Calculated properties

Task: estimate the r2SCAN+U result for Mn₅Fe(PO₄)₆ (P1).
Answer: effective mass m_n* for electrons 3° away from [11̄0] 0.75 mₑ and effective mass m_n* for electrons 3° away from [110] 0.95 mₑ

Q: What does r2SCAN give for V₂Fe₃Ni₃ (Pmmm)?
A: The stiffness matrix element C44 is 144 GPa, the stiffness matrix element C55 is 158 GPa and the stiffness matrix element C66 is 152 GPa.